Calculated properties

HSE06 + Boltzmann transport with a constant relaxation time gives In2NiY (space group #63) (structure optimized with r2SCAN, axes chosen so that b > c > a) (remark: the same calculation in r2SCAN missed its lab check on Hall coefficients for a constant mean free path) a low-field Hall coefficient R_0 for H ∥ a at T = 295 K of 1.96 ×10⁻¹⁰ m³/C, a normal Hall coefficient at 295 K (low field along b, negative for n-type conduction) of 3.15 ×10⁻¹⁰ m³/C, a low-field ordinary Hall coefficient R_H at 295 K for B ∥ c of 4.25 ×10⁻¹⁰ m³/C and an orientationally averaged weak-field ordinary Hall coefficient at 295 K of 3.12 ×10⁻¹⁰ m³/C.
RPBE + Boltzmann transport with electron-phonon scattering gives Heusler Pd2LiGe (space group #225) (remark: the same calculation in r2SCAN missed its lab check on Hall coefficients for a constant mean free path; the lattice has imaginary phonons at 295 K in one or more functionals) an ordinary low-field Hall coefficient R_H at 295 K (negative for electrons) of 0.484 ×10⁻¹⁰ m³/C and a phonon-limited Hall mobility μ_H at 295 K of 2.8 cm²/Vs.
LAK + Boltzmann transport with a constant mean free path predicts that NiAs-type BiRh (structure optimized with r2SCAN) (remark: the same calculation in r2SCAN missed its lab check; the lattice has imaginary phonons at 295 K in one or more functionals; the mean Hall coefficient's sign depends on the scattering that is assumed) has a low-field Hall coefficient R_0 for H ∥ a at T = 295 K of -0.161 ×10⁻¹⁰ m³/C, a low-field ordinary Hall coefficient R_H at 295 K for B ∥ c of 0.319 ×10⁻¹⁰ m³/C and an orientationally averaged weak-field ordinary Hall coefficient at 295 K of -0.001 ×10⁻¹⁰ m³/C.
r2SCAN + SOC + Boltzmann transport with a constant mean free path predicts that Nb3Te4 (space group #176) (structure optimized with r2SCAN) (remark: the same calculation in r2SCAN missed its lab check; without dispersion, so weakly bound layers or chains may lie too far apart; a component's sign depends on the scattering that is assumed; so anisotropic that a polycrystal's value can lie far from the mean; numerically unsure, as it hardly conducts in one direction) has a low-field Hall coefficient R_0 for H ∥ a at T = 295 K of 6.22 ×10⁻¹⁰ m³/C, a low-field ordinary Hall coefficient R_H at 295 K for B ∥ c of 128 ×10⁻¹⁰ m³/C and an orientationally averaged weak-field ordinary Hall coefficient at 295 K of 46.8 ×10⁻¹⁰ m³/C.